Computed values

Within DFT (r2SCAN), cubic Zr3Ba8Sb4O24 (#221) is found to have a formation energy of -2.85 eV per atom.
Within r²SCAN+rVV10, a film of Y3TaO7(010) on Cu2ZnSnS4(001) is found to have a work of separation of 1.15 J/m², a shortest distance across of 2.08 Å and an interface dipole of -1.12 eV.